Computed values

When cubic intermetallic MgNiCuZn [F-43m] (at 5 gigapascals) is calculated with PET-OMat-S (machine-learned potential), the lowest optical phonon frequency at Γ (imaginary shown as negative) is 144.8 cm⁻¹.